[r2SCAN+rVV10] W2CrMo [P4/mmm, No. 123]: density of states within about 0.2 eV of the Fermi energy = 0.480 states/eV per atom, mean Fermi velocity ⟨vF⟩ = 5.465 10⁵ m/s